Computed values

| Compound | Symmetry | Theory | Remark | Result |
|---|---|---|---|---|
| Ti2Pt2GeSi | R3m | HISS | - | C13 118.7 GPa; C33 332.7 GPa; C44 73.14 GPa; Poisson's ratio (Voigt–Reuss–Hill average) 0.311 |
| BeSr3N2O | P4/mmm | GGA-PBEsol | - | C13 41.60 GPa; C33 181.3 GPa; C44 17.35 GPa; Poisson's ratio (Voigt–Reuss–Hill average) 0.306; polycrystalline longitudinal sound velocity 5.398 km s⁻¹; v_t (polycrystal) 2.854 km s⁻¹ |
| FeMnCaSi2 | I-4m2 | HSE | doubtful: the cell isn't fully relaxed | C13 43.04 GPa; C33 151.7 GPa; C44 57.71 GPa; maximum spin magnetic moment on a single atom 4.004 μB; Poisson's ratio (Voigt–Reuss–Hill average) 0.207 |
| Ca2BiSb | R3m | GGA-PBEsol | - | C13 18.21 GPa; C33 64.72 GPa; C44 19.17 GPa; Poisson's ratio (Voigt–Reuss–Hill average) 0.317; polycrystalline longitudinal sound velocity 3.246 km s⁻¹; v_t (polycrystal) 1.680 km s⁻¹ |